Calculated properties

Q: What does r2SCAN meta-GGA give for TaIrAu (Imm2)?
A: The absorption cross section per unit volume of a small sphere in water from 400 to 700 nm is 7.5 μm²/μm³ and the absorption cross section per unit volume of a small sphere in water from 700 to 1350 nm is 4.5 μm²/μm³.

Task: estimate the r2SCAN meta-GGA result for LiIr (P-6m2).
Answer: absorption cross section per unit volume of a small sphere in water from 400 to 700 nm 8.1 μm²/μm³ and absorption cross section per unit volume of a small sphere in water from 700 to 1350 nm 3.9 μm²/μm³